Simulation summary

* MgZnGe2O6 (Cm): PBEsol (remark: doubtful) hole mass (harmonic mean over directions) 1.905 m_e